Computed values

We ran r²SCAN on r²SCAN+rVV10 geometries on a Sb atom (in C6H18ClGaSbSi2; bonded to Ga and 2 Si) of the adsorbed product of the step O-GaCl2* + Sb(SiMe3)3 → O-GaCl(Sb(SiMe3)2)* + SiMe3Cl (earlier: GaCl3 monomer binds at O-H and loses Cl as HCl) on α-cristobalite SiO2(101) slab with single (Q3) silanols at a coverage of 4.9 nm⁻² (coverage 0.61 per nm²) (remark: the product may have lower forms) and found that its ground-state QTAIM charge of Sb is -0.44 e.